First-principles data

vdW-DF-cx predicts that tetragonal Mg₂N₄SiSn (I4̄) ((001) biaxial strain, ε = -2%) has an electron effective mass m* of 0.27 mₑ.

revPBE gives tetragonal BaF₄Pd (I4/mcm) an electron effective mass m* of 1.99 mₑ.

GLLB-SC predicts that monoclinic Al₂Ga₆S₂Se₃Te₃ (Pm) (P = 6 GPa) has an electron effective mass m* of 0.49 mₑ.

DFT (PBE) predicts that tetragonal Ba₂AlNbO₆ (barium aluminum niobate) (P4/mmm) (remark: doubtful) has an electron effective mass m* of 0.43 mₑ.

DFT (PBE) predicts that monoclinic CdMg₃O₆Zn₂ (Cm) ((001) biaxial strain, ε = +1%) has an electron effective mass m* of 0.25 mₑ.

DFT (PBEsol) predicts that spinel cadmium indate (Fd3̄m) has an electron effective mass m* of 0.16 mₑ.

DFT (PBE) gives Ga7P6As (R3m) (+4.5% shear strain between [0001] and [1-100]) an electron effective mass m* of 0.18 mₑ.

DFT-LDA predicts that trigonal Mg₂O₃Zn (P3̄m1) ([0001] axis strained uniaxially by +2%) has an electron effective mass m* of 0.29 mₑ.